Relaxed structures from a DFT study of the O vacancy at the threading mixed (a+c) dislocation in ZnO (P63mc)

They can include metastable forms and reference structures, such as a clean host or a free molecule. Learned potentials proposed many of the starting structures, and made any amorphous part.

The defect in the dipole's cell (O335Zn336, charge +2), relaxed in r2SCAN:
671
Lattice="19.4025 -19.5811 2.2742 19.1206 19.5811 -3.3933 0 0 10.4225" pbc="T T T"
O 21.902 9.308 -1.971
O 17.121 12.087 -2.007
O 23.558 12.137 -2.006
O 20.356 12.107 -1.939
O 15.642 14.959 -1.946
Zn 28.363 7.518 -1.773
O 18.906 14.915 -1.831
O 22.137 14.937 -1.835
Zn 13.833 10.229 -1.636
Zn 26.732 10.273 -1.627
O 17.617 17.724 -1.62
O 20.848 17.726 -1.623
Zn 15.415 7.324 -1.51
Zn 25.154 7.511 -1.429
Zn 17.033 10.191 -1.422
Zn 23.516 10.277 -1.4
Zn 15.494 13.038 -1.441
Zn 25.186 13.075 -1.423
Zn 26.887 4.789 -1.348
Zn 18.694 7.41 -1.312
Zn 21.944 7.472 -1.284
Zn 20.282 10.233 -1.336
Zn 18.73 13.014 -1.304
Zn 21.967 13.051 -1.297
Zn 17.281 15.815 -1.18
Zn 20.508 4.669 -1.1
Zn 23.716 4.72 -1.133
Zn 20.528 15.831 -1.138
Zn 35.726 0.89 -0.997
Zn 32.499 1.259 -0.971
Zn 28.907 2.164 -1.008
Zn 25.702 2.014 -0.867
Zn 19.25 18.617 -0.909
Zn 19.355 1.901 -0.817
Zn 22.543 1.919 -0.808
O 32.964 4.845 -0.683
Zn 21.325 -0.889 -0.47
Zn 24.489 -0.872 -0.479
O 11.653 1.881 -0.547
Zn 34.602 3.751 -0.444
Zn 27.401 -0.534 -0.318
O 7.209 4.705 -0.297
Zn 13.01 0.553 -0.233
Zn 26.648 -3.646 -0.077
O 10.546 4.617 -0.132
O 9.024 7.471 -0.076
O 31.813 -4.531 -0.046
Zn 3.633 0.921 0.009
Zn 6.837 0.936 -0.008
Zn 10.023 0.877 -0.02
O 29.849 4.821 0.031
Zn 17.044 -3.747 0.139
O 10.694 10.301 0.094
Zn 28.421 -6.398 0.214
Zn 5.574 3.732 0.23
O 12.304 7.368 0.178
O 28.252 7.559 0.194
Zn 8.824 3.708 0.296
O 13.957 4.39 0.348
O 26.658 10.312 0.341
Zn 30.104 -3.711 0.362
Zn 31.607 4.255 0.434
Zn 7.355 6.532 0.435
O 13.877 10.264 0.358
Zn 31.673 -6.45 0.548
Zn 12.121 3.56 0.507
O 15.474 7.338 0.488
O 25.116 7.496 0.539
O 15.515 13.089 0.548
O 12.352 -4.722 0.622
O 30.527 -1.652 0.621
O 26.854 4.718 0.617
Zn 10.588 6.451 0.608
Zn 29.928 6.705 0.625
O 17.059 10.216 0.566
O 20.28 10.246 0.643
O 23.481 10.294 0.573
O 25.12 13.129 0.55
Zn 15.59 -6.575 0.674
O 33.779 -1.779 0.659
O 18.72 7.398 0.673
O 21.947 7.45 0.692
O 18.724 13.056 0.679
O 21.932 13.092 0.68
O 10.749 -7.482 0.784
O 17.253 4.537 0.774
O 23.744 4.653 0.84
Zn 12.234 9.248 0.819
Zn 28.33 9.421 0.807
O 17.269 15.88 0.808
O 20.491 15.89 0.843
Zn 33.404 -3.712 0.926
O 20.536 4.619 0.884
Zn 13.824 6.304 0.941
Zn 14.055 -3.922 1.027
O 35.688 0.97 0.984
O 32.399 1.127 1.013
O 29.019 1.978 0.963
Zn 13.842 12.132 1.008
O 25.826 1.862 1.111
Zn 26.769 6.626 1.088
Zn 15.418 9.23 1.085
Zn 25.121 9.372 1.118
O 19.205 18.686 1.07
O 7.594 -7.455 1.168
Zn 12.43 -6.581 1.204
O 9.298 -4.68 1.19
O 16.176 1.711 1.176
O 19.391 1.826 1.168
O 22.605 1.851 1.173
Zn 28.497 3.889 1.174
Zn 18.667 9.287 1.25
Zn 17.093 12.081 1.216
Zn 23.567 12.145 1.233
Zn 17.081 6.456 1.255
Zn 23.575 6.557 1.324
Zn 21.91 9.335 1.265
Zn 20.345 12.105 1.293
Zn 15.607 14.915 1.277
Zn 10.825 -9.326 1.388
O 6.199 -4.624 1.449
Zn 35.441 -0.957 1.388
Zn 15.58 3.614 1.351
Zn 20.346 6.524 1.375
Zn 18.888 14.885 1.396
Zn 22.123 14.917 1.399
O 11.329 -1.943 1.497
O 14.93 -1.379 1.54
O 21.372 -0.957 1.512
O 24.59 -0.939 1.497
O 27.769 -0.87 1.523
Zn 32.255 -0.848 1.457
Zn 25.359 3.769 1.498
O 34.474 3.783 1.508
O 8.158 -1.813 1.635
O 18.14 -1.024 1.556
Zn 18.898 3.72 1.556
Zn 22.154 3.745 1.592
Zn 17.613 17.665 1.599
Zn 20.833 17.687 1.605
Zn 9.255 -6.561 1.684
Zn 10.949 -3.832 1.744
O 4.948 -1.821 1.73
O 12.97 0.587 1.722
O 23.392 -3.733 1.819
Zn 34.122 1.862 1.763
O 23.34 -14.881 1.945
O 20.165 -3.753 1.869
O 26.674 -3.711 1.913
Zn 17.826 0.901 1.924
Zn 21 0.95 1.91
Zn 24.217 0.973 1.893
Zn 27.491 1.121 1.894
Zn 30.772 1.871 1.852
O 20.119 -14.893 2.02
O 21.925 -6.536 2.048
O 3.646 0.968 1.991
O 6.862 0.992 1.971
O 10.041 0.958 1.953
O 21.897 -12.111 2.107
O 25.142 -12.094 2.083
O 23.578 -9.313 2.111
O 25.17 -6.512 2.051
O 16.986 -3.881 2.101
Zn 7.824 -3.703 2.067
Zn 14.853 0.629 2.093
O 16.967 -14.838 2.235
O 20.351 -9.338 2.207
O 26.835 -9.301 2.166
O 18.716 -6.583 2.224
O 28.424 -6.501 2.2
Zn 4.631 -3.71 2.211
Zn 29.294 -1.908 2.238
Zn 22.972 -1.841 2.241
O 5.592 3.785 2.215
O 31.387 3.752 2.242
Zn 19.825 -18.693 2.326
O 18.693 -12.095 2.276
O 29.981 -3.795 2.331
Zn 19.775 -1.856 2.277
Zn 26.153 -1.829 2.282
Zn 13.049 -1.454 2.322
Zn 9.822 -0.969 2.324
O 8.865 3.784 2.285
Zn 16.589 -1.973 2.362
Zn 6.577 -0.914 2.407
O 7.376 6.581 2.417
Zn 21.756 -15.88 2.53
O 17.137 -9.316 2.474
O 31.703 -6.405 2.545
Zn 21.785 -4.64 2.544
Zn 3.349 -0.932 2.458
O 12.203 3.673 2.51
O 15.52 -12.044 2.608
O 15.505 -6.542 2.639
Zn 25.003 -4.618 2.55
Zn 33.119 4.657 2.62
O 10.629 6.501 2.595
O 29.86 6.559 2.588
Zn 18.578 -15.909 2.653
Zn 23.531 -13.06 2.672
Zn 25.199 -10.243 2.747
Zn 23.549 -7.438 2.699
Zn 18.648 -4.686 2.706
Zn 11.726 1.736 2.672
Zn 2.045 1.851 2.714
Zn 5.263 1.884 2.686
Zn 8.48 1.873 2.698
Zn 20.327 -13.08 2.765
Zn 21.989 -10.266 2.774
Zn 20.364 -7.47 2.797
Zn 26.773 -7.432 2.765
Zn 28.24 -4.637 2.764
O 12.27 9.273 2.815
O 28.265 9.341 2.772
Zn 28.433 -10.248 2.862
O 13.932 -9.298 2.895
O 13.859 -3.665 2.882
O 33.417 -3.624 2.927
Zn 7.223 4.671 2.928
O 13.876 6.314 2.944
Zn 17.165 -13.044 3.017
Zn 18.793 -10.257 2.957
Zn 30.031 -7.397 2.981
O 13.862 12.174 3.008
O 12.323 -12.035 3.113
Zn 17.183 -7.454 3.082
O 28.386 3.722 3.139
Zn 10.525 4.57 3.079
O 26.708 6.535 3.055
Zn 8.997 7.457 3.143
O 15.447 9.232 3.08
O 25.085 9.327 3.087
O 12.341 -6.499 3.173
Zn 15.515 -4.652 3.186
Zn 31.669 -4.524 3.177
O 17.114 6.422 3.244
O 18.68 9.273 3.233
O 21.901 9.305 3.241
O 17.106 12.099 3.206
O 23.556 12.136 3.205
Zn 15.618 -10.209 3.305
Zn 30.05 4.771 3.313
O 23.543 6.495 3.296
Zn 10.649 10.297 3.307
O 20.35 12.108 3.273
O 15.603 14.985 3.275
O 10.737 -9.27 3.357
O 35.408 -0.873 3.366
O 32.282 -0.698 3.403
O 15.646 3.539 3.357
O 20.346 6.478 3.354
Zn 12.236 7.354 3.387
Zn 28.359 7.522 3.445
O 18.895 14.916 3.382
O 22.133 14.935 3.377
Zn 14.039 -12.904 3.477
Zn 14.015 -7.449 3.542
O 18.911 3.654 3.545
O 25.298 3.678 3.466
Zn 13.837 4.387 3.528
O 22.13 3.669 3.571
Zn 13.822 10.251 3.576
Zn 26.73 10.273 3.585
O 17.634 17.722 3.585
O 20.855 17.722 3.587
O 9.166 -6.493 3.653
O 10.81 -3.699 3.708
O 30.59 1.355 3.728
O 34.167 2.033 3.741
Zn 15.412 7.332 3.702
Zn 12.418 -10.18 3.76
Zn 33.771 -1.871 3.835
O 27.354 0.966 3.838
Zn 25.154 7.506 3.781
Zn 17.029 10.199 3.79
Zn 23.516 10.274 3.81
Zn 15.478 13.057 3.769
Zn 25.184 13.075 3.788
Zn 12.518 -4.662 3.871
O 17.789 0.828 3.9
O 20.958 0.869 3.889
O 24.148 0.88 3.872
Zn 26.89 4.769 3.853
Zn 18.693 7.413 3.899
Zn 21.947 7.468 3.927
Zn 20.282 10.232 3.875
Zn 18.724 13.015 3.909
Zn 21.964 13.049 3.914
Zn 10.845 -7.428 4.032
O 7.732 -3.624 4.039
Zn 17.208 4.594 3.984
Zn 17.267 15.818 4.028
O 14.775 0.573 4.053
Zn 20.509 4.669 4.112
Zn 23.726 4.706 4.074
Zn 20.523 15.829 4.072
O 4.568 -3.646 4.187
O 22.928 -1.914 4.22
O 29.234 -1.863 4.229
Zn 35.728 0.886 4.207
Zn 32.53 1.186 4.224
Zn 28.89 2.151 4.235
O 19.816 -18.638 4.308
O 16.594 -2.102 4.34
O 19.727 -1.934 4.256
O 26.11 -1.898 4.252
O 12.964 -1.325 4.286
O 9.731 -0.877 4.311
Zn 19.262 18.618 4.301
Zn 7.631 -7.433 4.415
Zn 9.329 -4.705 4.438
O 3.29 -0.866 4.438
O 6.502 -0.838 4.388
Zn 30.591 -0.523 4.403
Zn 16.151 1.847 4.386
Zn 19.352 1.902 4.394
Zn 22.542 1.915 4.4
Zn 25.713 1.964 4.352
O 21.751 -15.833 4.51
O 21.731 -4.686 4.52
O 24.984 -4.652 4.534
O 18.536 -15.856 4.628
O 32.903 4.752 4.553
O 20.29 -13.047 4.74
O 23.527 -13.019 4.651
O 21.959 -10.248 4.748
O 25.205 -10.213 4.728
O 23.53 -7.443 4.677
O 18.552 -4.754 4.674
Zn 6.194 -4.64 4.69
Zn 11.246 -2.067 4.738
Zn 21.318 -0.886 4.74
Zn 27.628 -0.773 4.706
O 1.999 1.913 4.693
O 5.219 1.944 4.665
O 8.444 1.944 4.678
O 11.652 1.883 4.664
O 20.302 -7.488 4.768
O 26.798 -7.409 4.755
O 28.27 -4.605 4.757
Zn 14.893 -1.304 4.77
Zn 18.107 -0.915 4.779
Zn 24.494 -0.864 4.752
Zn 34.577 3.694 4.769
O 18.725 -10.263 4.927
O 28.463 -10.213 4.851
Zn 8.121 -1.865 4.865
O 7.208 4.71 4.915
O 17.079 -13.04 4.985
O 17.082 -7.507 5.05
O 30.072 -7.363 4.985
Zn 23.337 -3.684 5.045
Zn 4.923 -1.857 4.96
Zn 13.008 0.554 4.978
Zn 18.231 -17.757 5.07
O 15.357 -4.766 5.142
Zn 20.146 -3.68 5.103
Zn 26.565 -3.651 5.138
O 10.545 4.621 5.079
O 9.024 7.482 5.136
Zn 23.376 -14.917 5.179
O 31.681 -4.427 5.202
Zn 3.633 0.923 5.22
Zn 6.836 0.938 5.203
Zn 10.021 0.879 5.192
Zn 20.174 -14.94 5.26
Zn 21.925 -12.124 5.345
Zn 25.145 -12.103 5.316
O 15.514 -10.271 5.271
Zn 23.576 -9.301 5.346
Zn 21.916 -6.497 5.284
Zn 25.135 -6.485 5.28
Zn 29.882 -3.636 5.273
O 29.904 4.776 5.269
O 10.694 10.326 5.304
O 13.894 -13.056 5.435
Zn 20.376 -9.327 5.449
Zn 26.81 -9.291 5.4
Zn 17.039 -3.746 5.352
Zn 5.573 3.734 5.441
O 12.301 7.379 5.389
O 28.277 7.542 5.41
Zn 17.037 -14.934 5.475
Zn 18.745 -12.129 5.52
O 13.904 -7.51 5.506
Zn 18.741 -6.537 5.47
Zn 28.372 -6.47 5.467
Zn 8.823 3.711 5.507
O 13.955 4.395 5.559
Zn 7.356 6.536 5.646
O 13.865 10.291 5.568
O 26.665 10.305 5.553
O 12.326 -10.256 5.724
Zn 17.192 -9.339 5.723
Zn 31.63 -6.39 5.748
Zn 12.12 3.563 5.718
Zn 31.601 3.992 5.688
O 15.469 7.348 5.699
O 25.118 7.5 5.749
O 12.352 -4.721 5.833
O 33.805 -1.728 5.832
O 26.856 4.729 5.819
Zn 10.588 6.456 5.819
Zn 29.953 6.665 5.836
O 17.054 10.223 5.777
O 23.481 10.295 5.783
O 15.506 13.102 5.756
O 25.122 13.126 5.762
Zn 15.59 -12.121 5.87
Zn 15.587 -6.573 5.885
O 18.717 7.402 5.884
O 21.943 7.455 5.902
O 20.277 10.248 5.854
O 18.719 13.058 5.89
O 21.93 13.092 5.891
O 10.748 -7.482 5.996
O 17.249 4.541 5.985
O 23.734 4.663 6.047
Zn 12.23 9.26 6.03
Zn 28.338 9.408 6.016
O 17.266 15.886 6.016
Zn 14.016 -9.342 6.142
Zn 33.361 -3.653 6.114
O 20.53 4.623 6.095
O 20.489 15.89 6.053
Zn 14.054 -3.917 6.241
O 35.731 0.992 6.197
O 32.57 1.367 6.188
O 28.961 2.014 6.185
Zn 13.822 6.31 6.151
Zn 13.819 12.168 6.205
O 25.771 1.89 6.327
Zn 26.773 6.633 6.294
Zn 15.407 9.245 6.291
Zn 25.122 9.375 6.33
O 19.214 18.689 6.281
Zn 12.435 -12.086 6.353
O 7.592 -7.455 6.38
Zn 12.43 -6.581 6.416
O 9.297 -4.68 6.401
O 30.633 -0.479 6.357
O 16.172 1.712 6.387
O 19.381 1.827 6.379
O 22.584 1.855 6.382
Zn 28.492 3.902 6.398
Zn 17.082 12.088 6.426
Zn 23.565 12.146 6.444
Zn 17.076 6.462 6.465
Zn 23.573 6.564 6.533
Zn 18.661 9.292 6.46
Zn 21.908 9.338 6.476
Zn 20.34 12.108 6.504
Zn 15.595 14.929 6.478
Zn 10.826 -9.326 6.602
Zn 35.485 -0.937 6.594
Zn 15.578 3.616 6.562
Zn 20.343 6.527 6.585
Zn 18.884 14.887 6.604
Zn 22.121 14.917 6.609
O 6.197 -4.625 6.661
O 11.328 -1.943 6.709
O 14.925 -1.384 6.75
O 21.353 -0.958 6.724
O 24.555 -0.931 6.734
O 27.678 -0.841 6.706
Zn 32.52 -0.619 6.729
Zn 25.354 3.792 6.702
O 34.515 3.858 6.727
O 8.158 -1.814 6.846
O 18.131 -1.026 6.768
Zn 18.894 3.723 6.767
Zn 22.15 3.749 6.801
Zn 17.63 17.664 6.817
Zn 20.838 17.685 6.817
Zn 9.254 -6.562 6.896
O 4.95 -1.823 6.941
O 12.968 0.586 6.934
O 18.193 -17.68 7.047
Zn 10.948 -3.832 6.955
O 23.385 -3.74 7.032
Zn 29.351 -1.675 7.041
Zn 27.429 1.101 7.023
Zn 30.714 1.561 6.97
Zn 34.23 1.95 7.031
O 20.159 -3.758 7.083
O 26.656 -3.689 7.134
Zn 17.82 0.9 7.135
Zn 20.987 0.949 7.122
Zn 24.189 0.979 7.111
O 20.11 -14.895 7.232
O 23.338 -14.878 7.157
O 3.654 0.966 7.201
O 6.864 0.991 7.182
O 10.041 0.958 7.164
O 21.893 -12.112 7.319
O 25.144 -12.083 7.298
O 23.579 -9.312 7.324
O 21.922 -6.542 7.26
O 25.172 -6.506 7.263
O 16.983 -3.885 7.313
Zn 7.822 -3.704 7.278
Zn 14.851 0.627 7.304
O 16.931 -14.865 7.441
O 20.344 -9.347 7.419
O 26.844 -9.269 7.387
O 18.709 -6.593 7.437
Zn 4.628 -3.711 7.422
O 29.937 -3.454 7.4
Zn 22.948 -1.852 7.444
O 5.597 3.786 7.426
Zn 19.827 -18.694 7.534
O 18.676 -12.109 7.487
O 28.445 -6.407 7.457
Zn 19.763 -1.861 7.49
Zn 26.14 -1.811 7.481
Zn 13.046 -1.453 7.534
Zn 9.821 -0.969 7.536
O 31.385 3.641 7.539
O 8.866 3.784 7.496
Zn 16.582 -1.977 7.575
Zn 6.578 -0.914 7.618
O 7.378 6.585 7.628
Zn 21.752 -15.878 7.739
O 17.123 -9.335 7.688
O 31.675 -6.324 7.744
Zn 3.352 -0.932 7.669
O 12.203 3.673 7.721
O 15.486 -12.083 7.83
O 15.502 -6.55 7.849
Zn 21.781 -4.647 7.755
Zn 25.005 -4.613 7.765
Zn 33.074 4.659 7.799
O 10.628 6.502 7.806
O 29.864 6.548 7.802
Zn 18.565 -15.91 7.859
Zn 23.532 -13.055 7.883
Zn 23.552 -7.437 7.908
Zn 18.643 -4.695 7.917
Zn 28.312 -4.499 7.941
Zn 11.726 1.736 7.883
Zn 2.059 1.855 7.926
Zn 5.268 1.886 7.898
Zn 8.481 1.874 7.909
Zn 20.32 -13.081 7.975
Zn 21.988 -10.266 7.984
Zn 25.208 -10.229 7.959
Zn 20.361 -7.477 8.007
Zn 26.792 -7.389 7.978
O 12.27 9.269 8.025
O 28.267 9.339 7.982
Zn 28.437 -10.236 8.072
O 13.929 -9.306 8.107
O 13.86 -3.67 8.098
O 33.419 -3.58 8.113
Zn 7.226 4.675 8.139
Zn 17.147 -13.068 8.224
Zn 18.785 -10.269 8.166
Zn 30.037 -7.374 8.194
O 13.877 6.311 8.154
O 13.898 12.137 8.203
O 12.324 -12.047 8.316
Zn 17.176 -7.47 8.293
Zn 10.525 4.571 8.29
O 26.706 6.544 8.262
O 15.457 9.219 8.286
O 25.085 9.331 8.299
O 12.341 -6.504 8.384
Zn 15.513 -4.661 8.398
Zn 31.66 -4.444 8.36
O 28.366 3.73 8.366
Zn 8.998 7.464 8.354
O 18.685 9.268 8.443
Zn 15.603 -10.242 8.515
Zn 30.053 4.74 8.483
O 17.118 6.417 8.454
O 23.54 6.503 8.506
Zn 10.65 10.298 8.522
O 10.742 -9.276 8.569
O 35.437 -0.864 8.572
O 15.647 3.537 8.569
O 20.347 6.477 8.565
Zn 12.236 7.351 8.598
Zn 14.001 -12.987 8.681
O 32.433 -0.617 8.679
O 25.29 3.708 8.674
Zn 13.837 4.385 8.74
Zn 14.013 -7.458 8.753
O 18.913 3.651 8.757
O 22.131 3.67 8.783
O 9.168 -6.496 8.864
O 10.81 -3.701 8.919
O 30.528 1.215 8.933
Zn 12.419 -10.198 8.972
O 27.348 1.01 9.016
O 34.159 2.074 9.015
Zn 12.516 -4.666 9.082
Zn 33.828 -1.883 9.095
O 17.793 0.827 9.113
O 20.965 0.867 9.102
O 24.161 0.888 9.096
Zn 10.845 -7.434 9.242
O 7.733 -3.626 9.25
Zn 17.209 4.591 9.195
O 14.777 0.571 9.264
O 4.568 -3.648 9.398
O 22.94 -1.922 9.428
O 19.837 -18.639 9.517
O 19.735 -1.934 9.469
O 26.199 -1.868 9.473
O 12.966 -1.326 9.498
O 9.732 -0.878 9.522
Zn 30.681 -0.599 9.518
Zn 7.634 -7.438 9.625
Zn 9.329 -4.707 9.649
O 16.598 -2.102 9.552
O 3.293 -0.866 9.648
O 6.504 -0.84 9.599
Zn 16.153 1.845 9.598
O 21.761 -15.829 9.719
O 21.75 -4.682 9.732
O 18.554 -15.841 9.835
O 25.041 -4.621 9.754
O 20.301 -13.038 9.949
O 23.536 -13.011 9.861
O 25.221 -10.194 9.939
O 23.55 -7.427 9.887
O 18.561 -4.751 9.885
Zn 6.195 -4.642 9.901
Zn 11.247 -2.069 9.95
O 1.998 1.912 9.905
O 5.219 1.942 9.877
O 8.445 1.941 9.889
O 21.971 -10.238 9.959
O 20.311 -7.481 9.977
O 26.836 -7.359 9.965
O 28.452 -4.451 9.96
Zn 14.896 -1.305 9.983
Zn 18.112 -0.916 9.991
O 18.735 -10.25 10.135
O 28.466 -10.207 10.059
Zn 8.122 -1.867 10.077
O 17.096 -13.01 10.19
O 30.092 -7.364 10.191
Zn 4.925 -1.859 10.171
Zn 18.27 -17.742 10.284
O 17.087 -7.502 10.26
Zn 20.157 -3.682 10.313
Zn 23.362 -3.69 10.258
Zn 23.384 -14.909 10.388
O 15.362 -4.767 10.354
Zn 20.191 -14.93 10.47
Zn 25.153 -12.088 10.524
O 15.517 -10.263 10.48
Zn 21.926 -6.494 10.495
Zn 25.153 -6.467 10.492
O 13.891 -13.045 10.643
Zn 21.935 -12.115 10.555
Zn 23.587 -9.289 10.556
Zn 26.826 -9.258 10.603
Zn 17.075 -14.896 10.692
Zn 18.76 -12.113 10.732
Zn 20.385 -9.319 10.66
O 13.906 -7.509 10.718
Zn 18.747 -6.536 10.68
O 12.326 -10.258 10.938
Zn 17.195 -9.337 10.93
Zn 15.587 -12.119 11.067
Zn 14.017 -9.343 11.352
Zn 12.432 -12.089 11.567
O 18.189 -17.674 12.262
